Computed values

the Ti$_4$C$_2$SSe (11-20) surface in P-6m2, hexagonal (8.0 Å thick layer) was studied in DFT (r2SCAN), where its electronic DOS in a window of about ±0.2 eV centered on the Fermi energy equals 0.515 states/eV per atom.
A substitutional Al impurity at the Sn site in Ag$_2$CuSnS$_4$ in I-4, tetragonal (substituted fraction x = 1/4) was studied in BEEF-vdW, where its electronic DOS in a window of about ±0.4 eV centered on the Fermi energy equals 0.642 states/eV per atom.
A neutral native Al interstitial in Ga$_4$Al$_3$As$_7$ in R3, rhombohedral (42 atoms per supercell) was studied in DFT (r2SCAN), where its computed maximum gap around the Fermi energy equals 0.679 eV and its computed occupied-unoccupied gap equals 0.000 eV.
Within DFT (PBEsol), a thin film exposing the (100) face of CaMgPt$_2$Al (around 10 Å in thickness) (remark: doubtful) is found to have an electronic DOS in a window of about ±0.2 eV centered on the Fermi energy of 0.400 states/eV per atom.
Within r2SCAN+rVV10, the Sr$_4$Mg$_3$Zn$_2$ (110) surface in C2/m, monoclinic (12.8 Å thick layer) is found to have an electronic DOS in a window of about ±0.2 eV centered on the Fermi energy of 0.859 states/eV per atom.
Hf$_4$Ta$_4$GaSi$_3$ in P2, monoclinic was studied in DFT (r2SCAN), where its formation energy from the elements equals -0.62 eV per atom.
CsCuCdSeS in C2/m, monoclinic was studied in DFT (r2SCAN) (remark: doubtful: the cell and its end members may not have kept one structure), where its mixing energy relative to CsCuCdSe$_2$ and CsCuCdS$_2$ in the Cmme structure equals 2.858 meV per atom.
Within rev-vdW-DF2, Nb$_3$VS$_{12}$ in P1, triclinic is found to have an avg. distance from V to its 8 NNs of 2.486 Å.
A neutral native H interstitial in RbNa$_2$H$_3$ in Immm, orthorhombic (30 atoms per supercell) was studied in hybrid DFT (HSE06), where its computed maximum gap around the Fermi energy equals 2.493 eV, its computed occupied-unoccupied gap equals 1.151 eV, its total magnetization of the cell equals 1 Bohr magnetons and its highest spin magnetic moment among all atomic sites equals 0.046 Bohr magnetons.
Mo substituting for Ti in Hf2TiInN in P4/mmm (1 in 6) was studied in PET-OMAD-S (machine-learned potential), where its substitutional energy equals 1.00 eV.
Within DFT (LDA), the Ti$_4$CoAl$_3$ (010) surface in Cm, monoclinic (4.5 Å thick layer) is found to have an electronic DOS in a window of about ±0.2 eV centered on the Fermi energy of 1.421 states/eV per atom, a spin polarisation of the electronic states near the Fermi level of -0.91 % and a highest spin magnetic moment among all atomic sites of 0.847 Bohr magnetons.
Cu substituting for Zn (site 2 of 2) in BeHgZn2S4 in R3m (1 in 8) was studied in DD-RSH-CAM, where its computed maximum gap around the Fermi energy equals 1.805 eV and its computed occupied-unoccupied gap equals 0.000 eV.
A substitutional Pt impurity at the Ag site (next to 3 Te) in Rb$_2$Ag$_2$SeTe in P-6m2, hexagonal (substituted fraction x = 1/8) was studied in DFT (PBEsol) (remark: doubtful: the moment doesn't fit the electron count, so bands are partly filled on this k-mesh), where its total magnetization of the cell equals 0.652 Bohr magnetons and its highest spin magnetic moment among all atomic sites equals 0.178 Bohr magnetons.
Within DFT (r2SCAN), the Ti$_2$Ga$_5$ (100) surface in P4/mbm, tetragonal (13.6 Å thick layer) is found to have an E$_{surf}$ of 1.65 J m⁻².
Within PBEsol+DMFT, the Fe$_2$Co$_3$Ni$_4$ (100) surface in C2/m, monoclinic (10.0 Å thick layer) is found to have a maximum dynamically screened moment of a d shell in the paramagnetic state of 2.358 Bohr magnetons and a largest instantaneous d-electron local moment of 2.652 Bohr magnetons.
A substitutional Mg impurity at the Ca site in Ca$_2$PtAl$_3$ in R-3m, rhombohedral (doped with 25% magnesium) was studied in DFT (r2SCAN), where its electronic DOS in a window of about ±0.4 eV centered on the Fermi energy equals 0.386 states/eV per atom.